When Ga2PSb [P3m1] is calculated with PBEsol, the ΔHf is -0.17 eV per atom. We ran PBEsol on a neutral vacancy on the Fe sublattice in Ni3FeB4 [Pm, No. 6] (calculated in a cell of 32 atoms) and found that its density of states N(E) averaged over approximately EF ± 0.4 eV is 0.397 states/eV per atom, its spin polarization ratio near the Fermi energy is -2.91 %, its total spin magnetic moment of the cell is 0.981 μB and its largest atomic spin magnetic moment is 0.544 μB. We ran PBEsol on In substituting for Sn (4-fold site) in Sn3N4 [I41/amd] (1 in 12) (remark: doubtful: the run may have ended in a false, metastable or unconverged electronic or spin state) and found that its total spin magnetic moment of the cell is 0.000 μB and its largest atomic spin magnetic moment is 0.000 μB. When a 2D form of chromium(III) oxychloride is calculated with r2SCAN+rVV10, the ionisation energy is 6.45 eV. When a 2D form of ordered SbCl1.5I1.5 [P31m, No. 157] (layer count 1) is calculated with revPBE+D3(BJ) (remark: doubtful), the ionisation energy is 6.59 eV. We ran PBEsol on a neutral vacancy on the F sublattice in cubic perovskite potassium magnesium fluoride (calculated in a cell of 40 atoms) and found that its total spin magnetic moment of the cell is 1 μB and its largest atomic spin magnetic moment is 0.020 μB. We ran WC on the (001) MoW2Si6 surface [C222, No. 21] (19.9 Å thin film) and found that its workfunction is 4.36 eV. We ran MS2 on a Ge substitutional on As (4-fold site) in NiFeAs4 [R-3m, No. 166] (substitution level 1/16) and found that its density of states N(E) averaged over approximately EF ± 0.4 eV is 0.473 states/eV per atom. We ran PBEsol on Zr3Cu4Si2 [P31m] and found that its density of states N(E) averaged over approximately EF ± 0.4 eV is 0.388 states/eV per atom. When an As substitutional on Se (site 3 of 4) in a sheet of CrTa3Se8 (substitution level 1/24) is calculated with r²SCAN, the density of states N(E) averaged over approximately EF ± 0.4 eV is 0.275 states/eV per atom, the spin polarization ratio near the Fermi energy is -31.29 % and the largest atomic spin magnetic moment is 2.241 μB. We ran PBE+D3(BJ) on a sheet of As2Se3 [C2/m] (1 layer) and found that its average nearest-neighbour interatomic distance is 2.522 Å, its thickness between the outermost atoms is 5.788 Å, its unit-cell edge length a is 3.736 Å and its lattice constant b is 9.349 Å. We ran PBEsol on the (010) surface of NiSb2 [Pnnm] (9.4 Å film) and found that its calculated Eg is 0.00 eV. We ran PBEsol on a vanadium substitutional on Hf in AuHf2 [I4/mmm, No. 139] (1-in-18 doping, with -0.75% equibiaxial strain parallel to (001)) and found that its substitution energy E_sub is 1.29 eV. When the (010) Al4Mg surface [P-1, No. 2] (4.7 Å thin film) is calculated with EAM (force field) (remark: doubtful), the surface energy γ is 1.03 J/m². We ran PBEsol on the (10-10) surface of CoNi2Si6 [P-3m1] (6.5 Å film) and found that its density of states N(E) averaged over approximately EF ± 0.2 eV is 0.518 states/eV per atom. When ordered Cs0.25Rb0.75GaS2 [C2, No. 5] is calculated with r²SCAN, the volume is 29.6 Å³ per atom. We ran PBEsol+D3 on SnSiO4 [Cmmm] (remark: doubtful: it includes the strain energy of another functional's geometry) and found that its ΔHf is -2.19 eV per atom. We ran PBEsol on HfTiN2 [P-3m1] and found that its density of states N(E) averaged over approximately EF ± 0.4 eV is 0.418 states/eV per atom. We ran PBE on a neutral vacancy on the Al sublattice (6-fold site) in Al3YO6 [C2/m, No. 12] (calculated in a cell of 30 atoms) and found that its total spin magnetic moment of the cell is 3 μB and its largest atomic spin magnetic moment is 0.349 μB. When silver is calculated with PBE, the unit-cell edge length a is 4.147 Å, the ρ is 10.04 g cm⁻³, the average nearest-neighbour interatomic distance is 2.933 Å and the separation of the closest pair of atoms is 2.933 Å. Measurements on it find a = 4.077 Å (fcc, 293 K, printed as angstrom, probably old kX scale) and a density of 10.49 g/cm³ (cubic). When the (11-20) surface of CsLuS2 [P63/mmc] (7.9 Å film) is calculated with PBEsol, the surface energy γ is 0.54 J/m². We ran PBE on the (010) ordered Hf0.5Zr0.5O2 surface [P21/m, No. 11] (5.4 Å thin film) and found that its EA is 2.52 eV. When a Sb substitutional on Si (10-fold site) in pentatantalum trisilicide [Fmmm, No. 69] (substitution level 1/12) is calculated with PBEsol, the unit-cell edge length a is 9.250 Å, the lattice constant b is 9.258 Å, the length of lattice vector c is 11.85 Å, the average of the 10 shortest interatomic distances from the doping site is 2.844 Å and the volume change per atom is 1.553 %. We ran r²SCAN on a neutral Nb antisite on the P site in NbAsP [C2/m, No. 12] (calculated in a cell of 36 atoms) and found that its density of states N(E) averaged over approximately EF ± 0.4 eV is 0.193 states/eV per atom.